First-principles data

4H-SiC, substitutional Cd impurity at the Si site, 4H, q = 0, S = 1, Si(h) site, approx. Cs symmetry / DD-PBE0 on HSE06 geometries (remark: such values missed their lab check; not corrected for spin contamination; values under 150 MHz may be the supercell's) / axial ZFS DSS from the spin-spin interaction alone: 1610 MHz / spin-spin ZFS parameter abs(ESS): 64 MHz
initially clean Cu(110) surface with N at a coverage of 16.7 × 10¹⁴ cm⁻², recoil ejection of N from the surface, 6.146 eV primary knock-on atom N, 0.05 Å deeper than the outermost atom, 4 N–Cu bonds to the slab, directed along the normal toward vacuum, 0.72 nm² cell, 0 K, one simulation / r2SCAN molecular dynamics / N height change z(6.02 fs) − z(0): 0.54 Å / N height change z(12.94 fs) − z(0): 1.07 Å / N height change z(20.2 fs) − z(0): 1.51 Å / N height change z(32.44 fs) − z(0): 2.03 Å / N height change z(48.85 fs) − z(0): 2.52 Å / N height change z(71.31 fs) − z(0): 3.02 Å
SiHCl₃ on IrSi(011) (axes b < a < c), Si termination, precovered with 7.6 Cl per nm², surface cell area 1.57 nm² / optB88-vdW//rev-vdW-DF2 (remark: the same calculation in rev-vdW-DF2 missed its lab check on clean surfaces) / E_ads (negative if bound): -0.45 eV / shift in adsorption energy vs. the clean surface (positive if weaker): 0.09 eV
reaction Co(Me-amd)2(g) + 2 SiH4(g) → CoSi2(s) + C2H4(g) + C2H2(g) + 4 HCN(g) + 8 H2(g), Me-amd: N,N'-dimethylacetamidinate / optB88-vdW//rev-vdW-DF2 (remark: this method missed its lab check, putting depositions too far uphill) / ΔE_rxn (electronic): 7.30 eV / Gibbs free energy of reaction at 200 °C and 1 bar partial pressure of each gas: -1.01 eV / Gibbs free energy of reaction at 300 °C and 1 bar partial pressure of each gas: -2.45 eV / Gibbs free energy of reaction at 400 °C and 1 bar partial pressure of each gas: -3.90 eV
hydrogen adatom on rhenium (0001) / r2SCAN+rVV10 (remark: not checked against measurements) / adatom adsorption energy, E_ads = E(slab+atom) − E(slab) − E(atom): -3.243 eV
Langmuir–Hinshelwood step NH₃* + F* → NH₂* + HF* on the (0001) surface of Ru precovered with 11.8 F per nm², surface cell area 1.02 nm² / harmonic transition-state theory on r2SCAN+rVV10//rev-vdW-DF2 (remark: the same calculation in rev-vdW-DF2 missed its lab check on clean surfaces' barriers; an adsorbed state may be short-lived) / 300 °C reverse rate constant per site at unit coverages, log10(k/s⁻¹): 2.8
gas-phase ion-pair formation e⁻ + HfF(NMe2) → HfF⁻ + NMe2⁺ (rearranged) + e⁻ / CCSD(T)//ωB97X-D3(BJ) (remark: not checked against measurements) / thermochemical threshold at 0 K: 9.61 eV
ligand-exchange pathway from YCl₃ + Al(C₂H₅)₃ to Y(C₂H₅)Cl₂ + Al(C₂H₅)₂Cl in the gas phase / ωB97M-V//ωB97X-D3(BJ) (remark: not checked against measurements) / enthalpy change of the reaction at 298 K: 48.4 kJ/mol / Gibbs free energy of the products relative to the reactants at 100 °C and 1 bar: 42.9 kJ/mol / Gibbs free energy of the products relative to the reactants at 200 °C and 1 bar: 41.1 kJ/mol / Gibbs free energy of the products relative to the reactants at 300 °C and 1 bar: 39.3 kJ/mol / Gibbs free energy of the products relative to the reactants at 400 °C and 1 bar: 37.3 kJ/mol